Calculated properties

Within r2SCAN+D3(BJ)-ATM, Mg4SSe3 (I-42m, No. 121) is found to have a calculated bandgap energy of 3.45 eV.